At the HSE06 hybrid DFT level, a (101̄0)-oriented film of La₃Pd₆Zn₂Al (approximately 10 Å thick, indexed in the unit cell of the ordered structure) shows a calculated E_gap of 0.00 eV.
At the DFT (PBEsol) level, MgAgCuIn (F4̄3m, cubic) shows an average volume per atom of 17.0 Å^3/atom.
At the DFT (PBEsol) level, MgHf₃N (Cmcm, orthorhombic) shows an average volume per atom of 17.4 Å^3/atom.
According to DFT (PBEsol), the (101̄0) face of Cd₃SSeTe (P6₃mc, hexagonal) (d_slab = 7.5 Å) has a surface energy σ of 0.25 J m⁻².